First-principles data

Calculations on EuLu$_3$Hg$_2$Cd$_2$ (P$\bar{4}$m2) with DFT (PBE) yield an electronic density of states near the Fermi level (within about 0.4 eV) of 1.237 states/eV per atom, a spin polarization ratio near the Fermi energy of 42.67 %, a largest atomic spin magnetic moment of 6.561 Bohr magnetons and a mixing enthalpy with respect to Fm$\bar{3}$m Eu$_2$HgCd and Fm$\bar{3}$m Lu$_2$HgCd of 19.00 meV per atom.
With DFT (r2SCAN), we obtain for the $\mathrm{P_{Se}}$ defect (site 1 of 3) in ordered GeS$_{0.5}$Se$_{1.5}$ (P3m1) (1-in-12 replacement) (remark: doubtful) an electronic density of states near the Fermi level (within about 0.4 eV) of 0.244 states/eV per atom.
Calculations on a film, in (110) orientation, of SrS (with a thickness of about 8 Å) with DFT (PBEsol) yield a computed E$_g$^dir of 2.305 eV.
With DFT (PBEsol), we obtain for Ta$_2$NbV$_3$N$_6$ (P$\bar{6}$) a density of 9.269 g/cc, a mean distance to the closest neighbouring atom of 1.973 Å, a lattice parameter a of 5.042 Å, a lattice parameter c of 5.628 Å, a mean separation ⟨d⟩ between tantalum and its 6 closest neighbors of 2.131 Å and a mean separation ⟨d⟩ between niobium and its 6 closest neighbors of 2.120 Å.
With PET-OMAD-S (machine-learned potential), we obtain for La$_4$PN$_3$ (Pm$\bar{3}$m) a B$_0$ of 141 GPa.
Calculations on a freestanding sheet of 3R-WS$_2$ (2 layers thick) with DFT (LDA) (remark: doubtful) yield a CBM depth below vacuum of 3.96 eV.
With PET-OMat-S (machine-learned potential), we obtain for a (11$\bar{2}$0)-oriented surface of ordered Zr$_{0.5}$Ti$_{0.5}$N (P$\bar{6}$m2) (7.6 Å thick layer) a surface energy γ of 2.08 J m⁻².
With DFT (PBEsol), we obtain for HfGeTi$_2$O$_8$ (I$\bar{4}$m2) a hole effective mass (harmonic mean over directions) of 1.943 m0.
With DFT (PBEsol), we obtain for Cu$_3$Ni (Pm$\bar{3}$m) a lattice parameter a of 3.536 Å, a density of 9.366 g/cc, a mean distance to the closest neighbouring atom of 2.500 Å and a min. internuclear distance of 2.500 Å.
With DFT (LDA), we obtain for the (11-20) surface of CaGaGeH (P3m1) (4.2 Å film) a CBM depth below vacuum of 3.61 eV.
Calculations on the $\mathrm{C_{Sn}}$ (q = 0) defect (site 1 of 2) in Sn$_2$Si$_7$C (P1) (30 atoms per supercell, pure elements as reference) with DFT (r2SCAN) (remark: doubtful: it includes the strain energy of another functional's geometry) yield an E$_f$ of 0.58 eV.
Calculations on the $\mathrm{Zr_{Cr}}$ defect in fcc CrH$_2$ (1-in-8 replacement) with revTPSS (remark: not the ground state; doubtful: it includes the strain energy of another functional's geometry) yield a ΔE$_{sub}$ of -2.33 eV.
With DFT (PBEsol), we obtain for a (001)-oriented surface of AuAl (Pnma) (12.5 Å thick layer) a work function φ of 4.37 eV.
Calculations on the $\mathrm{Mo_{Ta}}$ (q = 0) defect in TaWMo (P3m1) (supercell of 27 atoms) with DFT (PBEsol) yield an electronic density of states near the Fermi level (within about 0.4 eV) of 0.497 states/eV per atom.
With PET-OMat-S (machine-learned potential), we obtain for the $\mathrm{V_{Ag}}$ (q = 0) defect in Ag$_2$CdO$_4$ (I4$_1$/amd) (28 atoms per supercell, pure elements as reference) an E$_f$ of 3.83 eV.
Calculations on a (0001)-oriented surface of Mo$_3$InSe$_3$ (P6$_3$/m) (11.1 Å thick layer) with DFT (LDA) yield a surface energy γ of 1.14 J m⁻².
With HSE06@PBE, we obtain for a neutral S-on-Se antisite in a sheet of SnPbSSe (36-atom cell) (remark: doubtful) a CBM depth below vacuum of 3.20 eV.
With DFT (PBE), we obtain for InPbAl$_4$ (P2/m) an atomic volume of 21.7 Å³ per atom.
With MACE-MPA-0 (machine-learned potential), we obtain for the $\mathrm{In_{Pd}}$ defect in PdAu (R$\bar{3}$m) (1-in-16 replacement) a ΔE$_{sub}$ of -1.33 eV.
With PBE+D3(BJ), we obtain for InGaS2 (P-3m1) a formation energy from the elements of -0.64 eV atom⁻¹.
Calculations on the $\mathrm{In_{Sn}}$ defect in NaCl-type SnSe (1-in-16 replacement) with DFT (LDA) yield a computed energy separation between the highest filled and lowest empty states of 0.000 eV.
Calculations on a (001)-oriented surface of wolframite-type ZnWO$_4$ (5.0 Å thick layer) with PW91 yield a computed band gap of 3.81 eV.
Calculations on the $\mathrm{V_{O}}$ (q = 0) defect (next to 3 Hf) in Hf$_2$ZrSnO$_8$ (Pmmm) (24 atoms per supercell, pure elements as reference) with MACE-MPA-0+D3(BJ) (machine-learned potential) yield an E$_f$ of 6.06 eV.
Calculations on the $\mathrm{Ni_{Co}}$ (q = 0) defect in CoNiGe$_2$ (Pmn2$_1$) (32 atoms per supercell, pure elements as reference) with DFT (PBEsol) (remark: doubtful: it includes the strain energy of another functional's geometry) yield an E$_f$ of -0.24 eV.